Within GGA-PBEsol, BaZnGa (space group Imm2) is found to have a volume of 24.6 Å³/atom.
Within HSE, Br$_{6}$CdCsSc (space group P312) (on the lattice of CsScCdCl6) is found to have a theoretical band gap of 4.39 eV.
Within GGA-PBEsol, AgAlCuPt (space group Pmmm) is found to have a formation energy of -0.38 eV/atom.
GaSb (+3% biaxial strain in the (110) plane) was studied in r²SCAN, where its lowest optical phonon at the zone centre (negative if imaginary) equals 204.1 cm⁻¹, its mean lattice thermal conductivity at 300 K equals 26.91 W/(m K) and its mean lattice thermal conductivity at 300 K with a single isotope of each element equals 27.52 W/(m K). Experiment gives unstrained GaSb (zincblende, F-43m) a thermal conductivity of 0.33 W/(cm K).
Within PET-OMat-S (machine-learned potential), Ag$_{2}$PbS$_{4}$Sr (space group I-42m) is found to have a lowest optical phonon at the zone centre (negative if imaginary) of 54.01 cm⁻¹.
C$_{4}$Hf$_{3}$NbTa$_{4}$ (space group P1) was studied in HSE, where its volume equals 14.6 Å³/atom.
Within HSE, AuSr$_{2}$ (space group Pnnm) (-1.2% biaxial strain in the (010) plane) is found to have a lowest optical phonon at the zone centre (negative if imaginary) of 40.00 cm⁻¹.
Within HSE, AgGeInSTe$_{3}$ (space group P1) is found to have a theoretical band gap of 1.47 eV.
Within Stillinger-Weber (force field), Cd5S2SeTe2 (space group R3m) is found to have a lowest optical phonon at the zone centre (negative if imaginary) of 37.36 cm⁻¹.
Bi$_{4}$S$_{3}$Sb$_{2}$ (space group P-3m1) (+2.25% biaxial strain in the (0001) plane, other dimensions held) was studied in r2SCAN+D3(BJ), where its lowest optical phonon at the zone centre (negative if imaginary) equals -78.23 cm⁻¹.
Within LAK, Br$_{2}$ClInMg (space group P4/mmm) is found to have a formation energy of -1.59 eV/atom.
GeO$_{14}$Si$_{3}$Y$_{4}$ (space group Pm) was studied in GGA-PBEsol, where its bulk modulus equals 107 GPa.
Within GGA-PBEsol, Al$_{2}$CoLaPt$_{2}$ (space group Cccm) is found to have a density of 10.50 g/cm³, a mean distance to the nearest neighbour of 2.604 Å, a lattice constant a of 5.451 Å, a lattice constant b of 9.607 Å, a lattice constant c of 7.753 Å and a mean distance from Pt to its 8 nearest neighbours of 2.635 Å.
Within EAM (force field), Cu$_{4}$NiZr (space group F-43m) (remark: without LO-TO splitting) is found to have a highest zone-center phonon of 408 cm-1.
Al5P4Sb (space group Imm2) was studied in GGA-PBEsol (remark: without LO-TO splitting), where its highest zone-center phonon equals 437 cm-1.
Within rVV10, L12 GeNi$_{3}$ (-4.5% biaxial strain in the (111) plane) (remark: doubtful: the average over energy may be far from the value at the Fermi level itself, and can even change the other way) is found to have a density of states within about 0.2 eV of the Fermi level of 0.568 states/eV per atom.
N$_{2}$NbV (space group P3m1) was studied in HSE, where its volume equals 11.6 Å³/atom.
Within SOGGA11, AgCu$_{3}$Ir (space group Cm) (+1.2% biaxial strain in the (001) plane) is found to have a volume of 14.3 Å³/atom.
Ag (space group R-3m) was studied in GGA-PBEsol, where its resistivity at 300 K equals 2.0 μΩ cm. When Ag (Fm-3m) is measured, the resistivity is 1.61 μΩ cm (bulk).
AgHSZn (space group R-3m) was studied in PET-MAD-S 1.6 (machine-learned potential), where its formation energy equals -0.18 eV/atom.
CuO$_{2}$P$_{2}$Y$_{2}$Zn (space group P-4m2) was studied in r2SCAN+rVV10, where its density of states within about 0.2 eV of the Fermi level equals 0.216 states/eV per atom.
Within PBEsol+D3(BJ), AgInP$_{2}$SSe$_{5}$ (space group P1) is found to have a volume of 22.1 Å³/atom.
BHfSTi (space group P6$_{3}$mc) was studied in rev-vdW-DF2, where its density of states within about 0.2 eV of the Fermi level equals 0.474 states/eV per atom.
Within HSE, In4AlPAs4 (space group Imm2) is found to have a longest distance from In to its first shell of neighbours of 2.635 Å.